Calculated properties

Zr2TaNb2VN2 (I4mm); r²SCAN; DOS near EF (about ±0.4 eV) 0.720 states/eV per atom; ΔH_mix relative to ZrTaNbN (P4mm) and ZrNbVN (P4mm) 14.96 meV per atom